* monoclinic HfO2 (space group P21/c, No. 14), scandium substitutional on hafnium next to a lanthanum substitutional on hafnium: PBE0 E_bind for (La_{Hf}–Sc_{Hf})′′ formed from La_{Hf}′ + Sc_{Hf}′ (> 0 is attractive) -0.11 eV